Calculated properties

[optB88-vdW] Ga2AlSb2As [Cm, #8] (remark: doubtful: it includes the strain energy of another functional's geometry): formation energy per atom = -0.2 eV per atom